Calculated properties

| Formula | Space group | Method | Computed largest energy gap near the Fermi level [eV] | Computed HOMO-LUMO energy gap ΔE_HL [eV] |
|---|---|---|---|---|
| Ba₄Zn₂Si₄SO₁₃ | #1 | PBEsol+D3 | 3.683 | 3.683 |